{"formula": "hexagonal Ru3Zn", "sg": "P-6m2, no. 187", "case": "(10-10) in-plane biaxial strain of +1%", "xc": "HISS", "density of states within about 0.2 eV of the Fermi energy [states/eV per atom]": 0.385, "avg. Fermi velocity vF [10⁵ m/s]": 7.256, "E_strained − E_unstrained [meV atom⁻¹]": 4.802, "average in-plane normal stress (+ tensile, − compressive) [GPa]": 5.627}
{"formula": "tetragonal Ta2CrIr", "sg": "P4/mmm, no. 123", "case": "under 8 GPa pressure", "xc": "DFT-LDA", "density of states within about 0.2 eV of the Fermi energy [states/eV per atom]": 0.611, "avg. Fermi velocity vF [10⁵ m/s]": 4.109}
{"formula": "orthorhombic La2PdPt", "sg": "Amm2, no. 38", "xc": "mBEEF", "density of states within about 0.2 eV of the Fermi energy [states/eV per atom]": 0.753, "avg. Fermi velocity vF [10⁵ m/s]": 5.045}
{"formula": "monoclinic Ti2NbV2Fe", "sg": "C2/m, no. 12", "case": "-4.5% (100) biaxial strain, out-of-plane dimension fixed", "xc": "r2SCAN+rVV10", "remark": "doubtful: the average over energy may be far from the value at the Fermi level itself, and can even change the other way", "density of states within about 0.2 eV of the Fermi energy [states/eV per atom]": 0.742}
{"formula": "monoclinic In2BNAs2", "sg": "Cm, no. 8", "xc": "r2SCAN+SOC", "density of states within about 0.2 eV of the Fermi energy [states/eV per atom]": 0.056}
{"formula": "LaAuSb2", "sg": "P4/nmm", "case": "on the lattice of LaCoSb2", "xc": "GGA-PBEsol", "density of states within about 0.2 eV of the Fermi energy [states/eV per atom]": 0.330}
{"formula": "tetragonal LuCoIn5", "sg": "P4/mmm, no. 123", "xc": "HSE", "density of states within about 0.2 eV of the Fermi energy [states/eV per atom]": 0.309, "Hill-averaged shear modulus GH [GPa]": 37.30, "isotropic Young's modulus in the Voigt–Reuss–Hill (VRH) scheme [GPa]": 96.35, "single-crystal elastic constant C11 [GPa]": 135.6, "single-crystal elastic constant C12 [GPa]": 43.00, "single-crystal elastic constant C13 [GPa]": 52.14}
{"formula": "monoclinic HfZr2Se3Te3", "sg": "Cm, no. 8", "xc": "rVV10", "density of states within about 0.2 eV of the Fermi energy [states/eV per atom]": 0.222, "Hill-averaged shear modulus GH [GPa]": 18.82, "isotropic Young's modulus in the Voigt–Reuss–Hill (VRH) scheme [GPa]": 46.51, "Poisson's ratio (Hill)": 0.235}